Simulation summary

Cs4SmTb3Se8 (R-3m) / r2SCAN+rVV10 / energy spacing of the two uppermost valence bands 0.00 eV